SmNi₂P₂(102) surface in No. 139, spin-restricted by DFT-r2SCAN => surface energy σ 1.2 J m-2
Mn₂Pd₉Tl in No. 123 by DFT-r2SCAN (remark: the magnetic order is undecided) => max. atomic moment 4.17 μB, J_s 0.63 T, absolute spin polarisation at the Fermi level 36 %, energy change from FM to the most stable non-FM ordering 3 meV per magnetic atom
η-Nb₃Fe₃N in No. 227 by DFT-r2SCAN => B_0 217 GPa
Mg₂InSbO₆ in No. 146, neutral vacancy on the O sublattice (V_O), O-rich regime by DFT-r2SCAN => formation energy 4.2 eV
K2HgSnTe4 in I-42m by the study of doping limits (r²SCAN, against HSE06's band edges) => E_C − E_F at the n-type doping limit -0.31 eV
AgCrHfS₄(001) surface in No. 74 by DFT-r2SCAN => surface energy σ 0.6 J m-2
Sc₄GeN₃ in No. 194 by DFT-r2SCAN => net magnetization 0.0 μB/atom
1T-titanium(IV) sulfide by r²SCAN+D4 => crystallographic density D_x 3.18 g cm⁻³, formation energy with respect to competing phases -28 meV atom⁻¹ [lab value: density = 3.22 g/cm³ (293 K)]